First-principles data

Crystal, Space group, Method, Remark, Mixing energy relative to Sc₂InSe and Sc₂AlSe in the R3̄m structure [meV atom⁻¹]
Sc₈Al₃InSe₄, No. 166, r²SCAN, doubtful: the cell and its end members may not have kept one structure, 5.136